Computed values

According to PBEsol, cobalt (space group P63/mmc) has a bulk electronic density of states at EF of 0.832 states/(eV atom).
According to PBEsol + non-self-consistent spin-orbit coupling on rescaled r2SCAN geometries, rhodium aluminide (space group Pm-3m) has a bulk electronic density of states at EF of 0.234 states/(eV atom).
According to PBEsol on rescaled r2SCAN geometries, vanadium disilicide (space group P6222) has a bulk electronic density of states at EF of 0.719 states/(eV atom).
At the PBEsol + non-self-consistent spin-orbit coupling on rescaled r2SCAN geometries level, ruthenium (space group P63/mmc) shows a bulk electronic density of states at EF of 0.780 states/(eV atom).
According to RPBE on rescaled r2SCAN geometries, tantalum (space group Im-3m) has a bulk electronic density of states at EF of 1.33 states/(eV atom).
At the PBEsol on rescaled r2SCAN geometries level, tantalum arsenide (space group I41md) shows a bulk electronic density of states at EF of 0.0327 states/(eV atom).
According to RPBE on rescaled r2SCAN geometries, tantalum nitride (space group P-6m2) has a bulk electronic density of states at EF of 0.0340 states/(eV atom).
At the PBEsol + non-self-consistent spin-orbit coupling on rescaled r2SCAN geometries level, Ir (space group Fm-3m) shows a bulk electronic density of states at EF of 0.910 states/(eV atom).
At the PBEsol on rescaled r2SCAN geometries level, dimolybdenum nitride (space group I41/amd) shows a bulk electronic density of states at EF of 0.718 states/(eV atom).
At the r2SCAN level, AlIr (space group Pm-3m) shows a bulk electronic density of states at EF of 0.181 states/(eV atom).
According to PBEsol on rescaled r2SCAN geometries, tantalum phosphide (space group I41md) has a bulk electronic density of states at EF of 0.0339 states/(eV atom).
At the PBEsol + non-self-consistent spin-orbit coupling on rescaled r2SCAN geometries level, tantalum disilicide (space group P6222) shows a bulk electronic density of states at EF of 0.339 states/(eV atom).
At the r2SCAN level, AlMo3 (space group Pm-3n) shows a bulk electronic density of states at EF of 0.425 states/(eV atom).
At the r2SCAN level, rhodium silicide (space group P213) shows a bulk electronic density of states at EF of 0.126 states/(eV atom).
At the PBEsol on rescaled r2SCAN geometries level, nickel disilicide (space group Fm-3m) shows a bulk electronic density of states at EF of 0.290 states/(eV atom).